Computed values

At the PBEsol on HSE06 geometries level, a V_{In} center in monoclinic IGZO (InGaZnO₄) [No. 10] (Ga and Zn ordered in rows, charge 0, spin 1/2, on the In site with 6 O at a mean 2.19 Å, about C1 symmetry, nucleus: Zn with 5 O at 1.92 to 2.22 Å, 2.99 Å from the atom with the most spin) (remark: the state is in doubt) shows an eQV_zz/h (⁶⁷Zn) of 21.4 MHz and an integrated spin magnetization in the atom's Voronoi volume of 0.005 electrons.
At the PBEsol on HSE06 geometries level, Ga_{Zn}-V_{Zn} in wurtzite zinc oxide [No. 186] (charge +1, spin 1, about Cs symmetry, nucleus: Zn with 4 O at 1.93 to 2.01 Å, 2.01 Å from the atom with the most spin, mean of 2 alike) shows an eQV_zz/h (⁶⁷Zn) of 8.79 MHz and an integrated spin magnetization in the atom's Voronoi volume of 0.019 electrons.